Simulation summary

1. SrLa3Mn3AlSi4B12 (space group P1): r2SCAN incompressibility 119 GPa